Calculated properties

C₇H₆N₂S₃ (space group P2₁/c) by r²SCAN+rVV10 => mean Bader basin volume (C) 9.8 Å³, mean Bader basin volume (H) 4.1 Å³, mean Bader basin volume (N) 16.0 Å³, mean Bader basin volume (S) 26.6 Å³